Formula & Symmetry & Theory & Bulk modulus [GPa] \\
\hline
PbHg3S4 & P-43m & DFT (LDA) & 62 \\
ordered MgSe0.4Te0.6 & R3m & PET-MAD-S 1.6 (machine-learned potential) & 40 \\
Zn3InGaS6 & R3m & MACE-MPA-0 (machine-learned potential) & 60 \\
Zn2ScSbS5O & P1 & MACE-MPA-0 (machine-learned potential) & 74 \\
W2NbVC2 & Pm & SevenNet-0 (machine-learned potential) & 221 \\
Ti2CaSrN4 & P4mm & PET-OMat-S (machine-learned potential) & 126 \\
SnZnCu2Se3Te & Cm & PET-MAD-S 1.6 (machine-learned potential) & 57 \\
In2MgCu2Se5 & Cm & MACE-MPA-0+D3(BJ) (machine-learned potential) & 57 \\
Na3K3O2S & Cm & DFT (PBEsol) & 21 \\
SnTi4N2O & P-6m2 & DFT (PBEsol) & 192 \\
BiNa2Cs & R-3m & PET-MAD-S 1.6 (machine-learned potential) & 11 \\
ZnSr2O3 & Immm & BEEF-vdW & 87 \\
SnLa2CaO6 & R3 & DFT (PBEsol) & 106 \\
MnNb & Pm-3m & DFT (LDA) & 256 \\
CdMgSSe & P4/mmm & DFT (PBEsol) & 76 \\
NbTa2AsP2 & Amm2 & PET-MAD-S 1.6 (machine-learned potential) & 170 \\